Simulation summary

With HSE06, we obtain for GaBiSrO$_{5}$ [C2/c] an ion-clamped dielectric constant of 3.96, a n of 1.99, a birefringence of 0.047, an optical reflectivity at photon energies below E$_{g}$ of 0.109 and an α$_{e}$ of 13.7 Å³ per formula unit.
With r2SCAN, we obtain for the Mg 2p core level of In$_{2}$Mg$_{2}$Se$_{5}$ [P-3m1] (reference: magnesium, in space group 194) a core-electron binding energy (CEBE) measured from the VB top of 49.79 eV, a ΔBE of 0.29 eV, an initial-state core-level shift of -0.94 eV and a screening contribution to ΔE$_{B}$ of 1.23 eV.
With r2SCAN+rVV10 and r2SCAN, we obtain for Tl2HgGeTe4 [I-42m] (remark: signs depend on the cell's orientation) a piezo coefficient d14 of 30.6 pC/N and a piezo coefficient d36 of 28.5 pC/N.
Calculations on electrons in Ag2Te4O11 [P-1] with r2SCAN+SOC yield a Seebeck coefficient (1e+18 cm⁻³ doping, 900 K) of -688 μV/K, a Seebeck coefficient (1e+19 cm⁻³ doping, 900 K) of -490 μV/K, a Seebeck coefficient (1e+20 cm⁻³ doping, 900 K) of -294 μV/K and a Seebeck coefficient (1e+21 cm⁻³ doping, 900 K) of -104 μV/K.